Simulation summary

PBEsol on r2SCAN+rVV10 geometries gives a vacuum-separated HfO2 (001) slab containing 6 cation planes and constructed from the non-centrosymmetric orthorhombic structure (space group Pca2_1) (polar axis c, 1×2 cell, with 2 × (OH⁻ added on the positive face and H⁺ added on the negative face), doped with 1 La for Hf and 1 interstitial H per 52 Å² cell, dopants in the outermost cation layer at the polarization's positive face) (remark: not checked against measurements; includes a lasting rearrangement of the host; sensitive to the arrangement of H) a change on doping in the vacuum-level step (polarization's positive face minus polarization's negative face) of -0.40 eV.